Calculations on HfWO₄ (P2₁, monoclinic) with GGA-PBEsol yield a formation energy from the elements of -2.65 eV atom⁻¹.